Computed values

When a C–Nb defect pair (C_O–Nb_Hf) in baddeleyite-type hafnia (charge 0, spin 1/2, on the O site with 4 Hf at a mean 2.20 Å, about C1 symmetry, nucleus: Hf with 6 O at 2.03 to 2.28 Å and 1 C at 2.26 Å, 2.26 Å from the atom with the most spin) is calculated with r2SCAN on HSE06 geometries (remark: hardly checked against measurements for such a metal; this charge is never the stable one; the isotropic part lacks core polarization), the isotropic hyperfine coupling constant of ¹⁷⁷Hf is 25.0 MHz and the dipolar ¹⁷⁷Hf hyperfine coupling constant T (A∥ = a_iso + 2T) is 4.33 MHz.